First-principles data

Compound & Functional & Remark & Result \\
\hline
amorphous Ba0.7La0.3O1.15 on 4H-SiC & r²SCAN with hybrid band edges & a learned potential made the glass; this method failed a lab check: barrier for electrons & conduction band discontinuity (Ba0.7La0.3O1.15 minus 4H-SiC) -0.491 eV \\
HfW2(111) [Fd-3m] deposited on BeO(0001)A [P63mc] & r²SCAN+rVV10 with HSE06 band edges & this method failed a lab check: a barrier's change between two metals on one substrate & φ_Bn 4.89 eV; φ_Bp 4.71 eV \\
Fm-3m Pb(110) on Cmcm Ca3VN3(100) & r²SCAN+rVV10 with HSE06 band edges & this method failed a lab check: a barrier's change between two metals on one substrate & φ_Bn 1.15 eV; φ_Bp 0.762 eV \\
Bi(0001)/MoS2 monolayer junction & r²SCAN+rVV10 with HSE06 band edges & this method failed a lab check: a barrier's change between two contacts, against spectra & φ_Bn 0.211 eV; φ_Bp 1.87 eV \\
Mo2GaC(0001) [P63/mmc] deposited on InGaN2(100) [Pmc21] [wurtzite (11-20)] & r²SCAN+rVV10 with HSE06 band edges & this method failed a lab check: a barrier's change between two metals on one substrate & φ_Bn -0.153 eV; φ_Bp 1.75 eV \\
NiSi(001) [Pnma] deposited on In4Se3(010) [Pnnm] & r²SCAN+rVV10 with HSE06 band edges & this method failed a lab check: a barrier's change between two metals on one substrate & φ_Bn 0.0880 eV; φ_Bp 0.535 eV \\
TiW(111) [Fd-3m] [bcc (111)] deposited on Sn2S3(001) [Pnma] & r²SCAN+rVV10 with HSE06 band edges & this method failed a lab check: a barrier's change between two metals on one substrate & φ_Bn 0.844 eV; φ_Bp 0.380 eV \\
Au(001) on NaCl(001) (rock salt structure) & r²SCAN+rVV10 with HSE06 band edges & - & φ_Bn 3.43 eV \\
Fm-3m Ag(100) on F-43m HoNiSb(100) & r²SCAN+rVV10 with HSE06 band edges & this method failed a lab check: a barrier's change between two metals on one substrate; 4f levels left out & φ_Bn 0.208 eV; φ_Bp 0.206 eV \\
IrGe4(0001) [P3121] deposited on BaSiO3(001) [P212121] & r²SCAN+rVV10 with HSE06 band edges & this method failed a lab check: a barrier's change between two metals on one substrate & φ_Bn 2.21 eV; φ_Bp 4.25 eV \\
CoSi2 on a CdTe(110) substrate & r²SCAN with HSE06 band edges & this method failed a lab check: a barrier's change between two contacts on one III–V crystal; this method failed a lab check: a barrier's change between two nitrides or other such compounds on Si or Ge & φ_Bn 0.224 eV; φ_Bp 1.02 eV \\
Ir(100) [Fm-3m] deposited on AlInAs2(100) [P-4m2] [zincblende (110)], fit 3 & r²SCAN+rVV10 with HSE06 band edges & this method failed a lab check: a barrier's change between two metals on one substrate & φ_Bn 1.08 eV; φ_Bp 0.313 eV \\